Calculated properties

* ScCd7 [Cmcm], r2SCAN structure, axes a < c < b: PBEsol + Boltzmann transport with a constant relaxation time (remark: the same calculation in r2SCAN missed its lab check on Hall coefficients for a constant mean free path; the mean Hall coefficient's sign depends on the scattering that is assumed) ordinary Hall coefficient R0 at 295 K in a weak field parallel to a (negative for electron-like carriers) -2.42 ×10⁻¹⁰ m³/C, initial slope dρ_H/dB of the ordinary Hall resistivity for B ∥ b at 295 K (negative if electron-like) -3.36 ×10⁻¹⁰ m³/C, low-field ordinary Hall coeff. (295 K, B ∥ c, n-type negative) -3.90 ×10⁻¹⁰ m³/C, direction-averaged initial slope dρ_H/dB of the ordinary Hall resistivity at 295 K (negative if electron-like) -3.23 ×10⁻¹⁰ m³/C
* a 5-layer stack of WSe2 in AbA BcB CbC BaB AbA stacking, sites lettered from the bottom, anions in capitals: LDA (remark: not checked against measurements) ΔV (electrostatic potential averaged over atomic sites, layer 2 − layer 1, counted from the bottom) -50.7 mV, ΔV (electrostatic potential averaged over atomic sites, layer 3 − layer 2, counted from the bottom) -2.5 mV, ΔV (electrostatic potential averaged over atomic sites, layer 4 − layer 3, counted from the bottom) -62.9 mV, ΔV (electrostatic potential averaged over atomic sites, layer 5 − layer 4, counted from the bottom) -14.3 mV
* the reaction RuCp2* → Ru(cyclo[CCHCHCHCH])(Cp)* + H* on Ru(0001) precovered with 5.0 O per nm², 1.59 nm² cell: harmonic transition-state theory on optB88-vdW//rev-vdW-DF2 (remark: the same calculation in rev-vdW-DF2 missed its lab check on clean surfaces' barriers; any barrier to entering the layer is left out; may be too fast, as any rise to the separated fragments isn't counted) log10 of the reactive sticking coefficient at 300 °C, neglecting site blocking by the layer 0.0
* gas-phase dissociative ionization e⁻ + GeCl3(NMe2) → GeCl3⁺ + NMe2 + 2 e⁻: r2SCAN-D4//ωB97X-D3(BJ) (remark: not checked against measurements) 0 K thermochemical threshold energy 11.34 eV
* gaseous InMe2Ph⁺, doublet, cation of: dimethyl(phenyl)indium: ωB97X-D3(BJ) stockholder (Hirshfeld) charge on In 0.73 e, Hirshfeld charge q(CH3) of each methyl ligand -0.04 e, Hirshfeld charge on the phenyl ligand 0.38 e, Hirshfeld ρs(In) 0.03, Hirshfeld spin on each CH₃ ligand 0.03, Hirshfeld spin population on the phenyl ligand 0.94
* amorphous In-Ga-Zn oxide (In:Ga:Zn = 4:1:1), O atom (neighbours In at 2.12 Å (which has 5 O), In at 2.15 Å (5 O), In at 2.17 Å (5 O), In at 2.20 Å (5 O)), defect-free, quenched sample 1, 1 eV broadening, energy scale calibrated to ZnO's measured peak: LAK with a full core hole on r2SCAN geometries (remark: such values missed their lab check; a learned potential made the glass) oxygen K-edge photoabsorption onset (defined by σ reaching 0.25 Mb) 531.74 eV, O K-edge XAS centroid (528–548 eV) 538.52 eV, O K-edge XAS peak position (1st of 3 peaks) 533.5 eV, O K-edge absorption peak energy (2nd of 3 peaks) 539.9 eV, position of the 3rd of 3 oxygen K-edge X-ray absorption peaks 547.0 eV
* silicon-I, substitutional Ti atom, zero net charge: r2SCAN Ti displacement from the ideal lattice site 0.00 Å
* N_O in a-InGaZnO₄, charge -1, as a nitride ion, with N bonded to Ga at 1.85 Å, Zn at 1.97 Å, In at 2.09 Å, Zn at 2.12 Å: r2SCAN (remark: a learned potential made the glass) wavenumber of the highest harmonic normal mode of the defect in a frozen host 736 cm-1, QTAIM charge of that N atom -1.56 e